First-principles data

AlB2-type ScB2, uniaxial strain ∥ [0001]: +1.5% by OFR2 -> density of states within about 0.2 eV of the Fermi level 0.308 states/eV per atom, mean Fermi velocity 6.024 10⁵ m/s, energy relative to the unstrained cell 2.468 meV/atom, uniaxial stress, positive in tension 5.420 GPa
SrNiRuGe2 (space group I-4m2) by GAM -> density of states within about 0.2 eV of the Fermi level 0.486 states/eV per atom
monoclinic Cu2 Se3 Sn1 Te1 Zn1 (space group Cm, #8) by TM -> density of states within about 0.2 eV of the Fermi level 0.055 states/eV per atom
trigonal C4 Si2 V1 W1 (space group P3m1, #156) by r2SCAN meta-GGA -> density of states within about 0.2 eV of the Fermi level 0.302 states/eV per atom
Ni3Zn3Si (space group R-3m) by HSE06 hybrid DFT (remark: doubtful) -> density of states within about 0.2 eV of the Fermi level 0.325 states/eV per atom
hexagonal C2 S1 Si1 Ti4 (space group P-6m2, #187) by HSE06 hybrid DFT -> density of states within about 0.2 eV of the Fermi level 0.296 states/eV per atom
hexagonal Cu1 Li1 Zn2 (space group P63/mmc, #194) by HLE17 -> density of states within about 0.2 eV of the Fermi level 0.432 states/eV per atom
Ti3MoAl2C2 (space group P3m1) by DFT (PBEsol) -> density of states within about 0.2 eV of the Fermi level 0.342 states/eV per atom, shear modulus (Hill average) 126.2 GPa, Young's modulus (Hill average) 300.2 GPa, elastic constant C11 334.7 GPa, elastic constant C12 74.61 GPa, elastic constant C13 83.90 GPa
tetragonal Al3 Ca1 Fe2 (space group P4/mmm, #123) by rev-vdW-DF2 -> density of states within about 0.2 eV of the Fermi level 0.932 states/eV per atom, spin polarisation near the Fermi level -55.86 %, largest spin moment on one atom 0.543 μB
tetragonal Co1 Fe2 Ni1 Pd2 (space group P4mm, #99) by DFT (PBEsol) -> density of states within about 0.2 eV of the Fermi level 0.968 states/eV per atom, spin polarisation near the Fermi level -67.35 %, shear modulus (Hill average) 93.64 GPa, Young's modulus (Hill average) 244.2 GPa, elastic constant C11 379.1 GPa, elastic constant C12 76.29 GPa
cubic Ni1 Si1 Ta1 (space group F-43m, #216), -1% equibiaxial strain in (001) by DFT (PBEsol) -> density of states within about 0.2 eV of the Fermi level 0.726 states/eV per atom, mean Fermi velocity 3.875 10⁵ m/s, Drude plasma energy (mean over directions) 4.742 eV, Drude plasma energy (in the basal plane) 4.798 eV, Drude plasma energy (along c) 4.628 eV, resistivity times mean free path, ρλ (mean over directions) 9.220 10⁻¹⁶ Ω m²
cubic Ga1 Pd1 Sn1 (space group F-43m, #216), keeping the PdAlSn lattice by r²SCAN+D3(BJ)-ATM -> density of states within about 0.2 eV of the Fermi level 0.302 states/eV per atom, mean Fermi velocity 11.15 10⁵ m/s
rhombohedral Au1 Ba2 Si1 (space group R3m, #160) by OFR2 -> density of states within about 0.2 eV of the Fermi level 0.721 states/eV per atom, mean Fermi velocity 3.042 10⁵ m/s
tetragonal ordered Hf0.5Ti1.5Ge (space group I4mm, #107) by DFT (PBEsol) -> density of states within about 0.2 eV of the Fermi level 0.911 states/eV per atom, shear modulus (Hill average) 63.43 GPa, Young's modulus (Hill average) 164.9 GPa, elastic constant C11 176.8 GPa, elastic constant C12 131.4 GPa, elastic constant C13 83.68 GPa
orthorhombic Al1 La1 Pd1 Zn2 (space group Imm2, #44) by r2SCAN meta-GGA -> density of states within about 0.2 eV of the Fermi level 0.669 states/eV per atom, Drude plasma energy (mean over directions) 5.080 eV, resistivity times mean free path, ρλ (mean over directions) 10.80 10⁻¹⁶ Ω m²
rhombohedral Ga2 N1 P1 (space group R3m, #160), uniaxial strain ∥ [1-100]: +2% by WC -> density of states within about 0.2 eV of the Fermi level 0.073 states/eV per atom